Calculated properties

According to DFT-HSE06, CsMg5Ge2Sb (#136) has a V/N of 28 Å3/atom.
According to r2SCAN+rVV10, MgBe2B2 (P-3m1) has a V/N of 10 Å3/atom.